DFT results

formula  case  functional  remark  Fermi level, counted upwards from the conduction band minimum, at which the ion takes two electrons and parts into a neutral O vacancy and a distant ion (charge +1) [eV]
chlorine-on-oxygen substitutional defect in InGaZnO4 (amorphous, low density, 5.24 g/cm³)  O site with Ga–O = 1.82 Å and In–O = 2.15, 2.19 Å before defect formation  HISS  a learned potential made the glass; not checked against measurements; one site in one model  0.13
F_O defect in a-Ga-Zn-O (Ga/Zn = 1/5)  site average  r2SCAN  a learned potential made the glass; not checked against measurements  0.47
single Cl-for-O substitution in an amorphous oxide with cation composition In:Ga:Zn = 1:4:1  on a threefold-coordinated O site with Ga neighbors at 1.83, 1.92 and 2.15 Å in the pristine host  DD-PBE0  a learned potential made the glass; not checked against measurements; one site in one model  -0.05
single Cl-for-O substitution in an amorphous oxide with cation composition In:Ga:Zn = 1:2:1  site average  HISS  a learned potential made the glass; not checked against measurements; the sites that gave a value needn't be typical  0.22
F on O's site in amorphous In-Ga-Zn oxide (In:Ga:Zn = 2:3:1)  at an O site originally bonded to In at 2.05 Å, In at 2.08 Å, In at 2.11 Å  HISS  a learned potential made the glass; not checked against measurements; one site in one model  0.22
Cl_O defect in a-Ga-Zn-O (Ga/Zn = 5/1)  site average  HSE06  a learned potential made the glass; not checked against measurements  -0.38
F_O defect in a-In-Zn-O (In/Zn = 1/3)  at an O site with original Zn–O bond lengths of 1.96, 1.96, 2.00 and 2.05 Å  HISS  a learned potential made the glass; not checked against measurements; one site in one model  0.76
Cl on O's site in amorphous In-Ga oxide (In:Ga = 1:5)  at an O site originally bonded to Ga at 1.84 Å, Ga at 1.84 Å, Ga at 1.92 Å  r2SCAN  a learned potential made the glass; not checked against measurements; one site in one model; includes a lasting rearrangement of the glass  0.57
F_O defect in a-In-Ga-O (In/Ga = 1/1)  site average  r2SCAN  a learned potential made the glass; not checked against measurements; the sites that gave a value needn't be typical  0.73
single F-for-O substitution in an amorphous oxide with cation composition In:Ga:Zn = 2:1:2  on O site, pre-defect bond distances 1.82 Å to Ga and 2.17/2.27/2.31 Å to In  r2SCAN  a learned potential made the glass; not checked against measurements; one site in one model  0.98
substitutional F at the O site in amorphous Ga2O3  at an O site with original Ga–O bond lengths of 1.86, 1.94, 2.05 and 2.08 Å  HSE06 (relaxed in HSE06)  a learned potential made the glass; not checked against measurements; one site in one model; a lower form of another sort isn't counted  -0.47
F_O defect in a-In-Zn-O (In/Zn = 1/5)  at an O site with original Zn–O bond lengths of 1.94, 1.94, 2.03 and 2.14 Å  HISS  a learned potential made the glass; not checked against measurements; one site in one model  0.46